MgLa2Ga2, (100) film, about 8 Å thick (on the ordered crystal's own axes), with Sn for the outermost Ga by HSE06 → work function 3.05 eV
Ti3MnPd4 (space group P4/mmm), (110) surface, 8.7 Å film by vdW-DF3-opt1 → work function 4.64 eV
triclinic intermetallic TiNb$_2$Mo$_6$ (010) surface (space group #2), film 13.3 angstroms in thickness by HSE06 → work function 4.53 eV
Sr4Ag (space group Fdd2), (010) surface, 7.5 Å film by EV93 → work function 2.30 eV
trigonal manganese telluride (MnTe$_2$) (space group #164), freestanding sheet, thickness 1 layer by HSE06 → work function 4.98 eV
tetragonal molybdenum aluminum antimonide (MoAlSb) (space group #107), (100) facet, film 5.2 angstroms in thickness by PBEsol → work function 4.43 eV
monoclinic intermetallic Pt$_5$Cu (110) surface (space group #12), film 8.0 angstroms in thickness by HSEsol → work function 5.35 eV
NiSe (space group P-3m1), sheet, 2 layers by rVV10 → work function 4.83 eV
monoclinic intermetallic Ba$_2$Sr$_3$Ca$_4$ (001) surface (space group #12), film 8.6 angstroms in thickness by HSE06 → work function 2.60 eV
intermetallic NiAu$_2$Zn$_2$, thin (001)-oriented layer, thickness t ≈ 11 Å (ordered-cell indices), Cu substitution at the outermost Zn sites by PBEsol → work function 4.91 eV
intermetallic Hf$_5$RuRh$_4$, thin (110)-oriented layer, ~9 Å thick, outermost Rh replaced by Cu by vdW-DF2 → work function 3.63 eV
monoclinic La$_3$NTeSe (010) surface (space group #11), film 6.3 angstroms in thickness by optB88-vdW → work function 3.00 eV
yttrium platinum telluride (Y$_2$PtTe), thin (11$\bar{2}$0)-oriented layer, thickness t ≈ 12 Å (ordered-cell indices), Ir substitution at the outermost Pt sites by HSE06 → work function 3.43 eV
NiPt (space group I41/amd), (001) surface, 9.5 Å film by HSE06 (remark: doubtful) → work function 5.24 eV
intermetallic AuBi, thin (10$\bar{1}$0)-oriented layer, ~12 Å thick by LDA → work function 4.09 eV
hexagonal niobium sulfide (NbS$_2$) (space group #187), freestanding sheet, 2 layers thick by vdW-DF-C09 → work function 6.12 eV
tetragonal intermetallic Sc$_3$Au$_2$Cu (110) surface (space group #123), film 11.7 angstroms in thickness by rev-vdW-DF2 → work function 3.89 eV
tetragonal intermetallic Ta$_3$Mo$_4$Cr (110) surface (space group #123), film 11.1 angstroms in thickness by r2SCAN → work function 4.62 eV
trigonal scandium indium nitride (ScIn$_2$N$_3$) (space group #164), (10$\bar{1}$0) facet, film 5.6 angstroms in thickness by SCAN+rVV10 → work function 5.30 eV
monoclinic intermetallic PdAu$_2$Sn$_4$ (010) surface (space group #12), film 4.2 angstroms in thickness by vdW-DF3-opt2 → work function 4.76 eV
hexagonal intermetallic Zn$_4$Al$_3$ (0001) surface (space group #176), film 11.5 angstroms in thickness by HSEsol → work function 4.00 eV
rhombohedral Sc$_2$PBi (11$\bar{2}$0) surface (space group #160), film 5.6 angstroms in thickness by HSE06 (remark: doubtful: the run may have ended in a false, metastable or unconverged electronic or spin state) → work function 3.99 eV
Ta2CN (space group P-6m2), (11-20) surface, 5.9 Å film by PBEsol → work function 4.41 eV
tetragonal Sc$_5$SiSe$_4$ (100) surface (space group #87), film 4.3 angstroms in thickness by HSE06 (remark: doubtful) → work function 3.16 eV
tetragonal intermetallic Rh$_5$Zn (101) surface (space group #123), film 10.5 angstroms in thickness by PBEsol → work function 4.73 eV
hexagonal Mo$_2$CSi (11$\bar{2}$0) surface (space group #187), film 7.4 angstroms in thickness by HSE06 → work function 4.20 eV
BaPdSiGe2 (100) surface (space group #107), 4.5 Å film by PBEsol → work function 3.63 eV
tetragonal intermetallic Pd$_4$Cu$_5$ (100) surface (space group #139), film 8.0 angstroms in thickness by WC → work function 4.53 eV
RuPt3, (110) film, about 10 Å thick ({100} on the underlying cubic axes) by r2SCAN → work function 5.50 eV
In5Te2SeS2 (space group R-3m), (11-20) surface, 8.3 Å film by r2SCAN → work function 4.36 eV
rhombohedral calcium lanthanum silver germanide (Ca$_2$LaAg$_2$Ge$_2$) (space group #166), (11$\bar{2}$0) facet, film 11.4 angstroms in thickness by HSE06 → work function 3.20 eV
VRu4Ge3 (space group I4/mmm), (100) surface, 10.6 Å film by PBEsol → work function 4.74 eV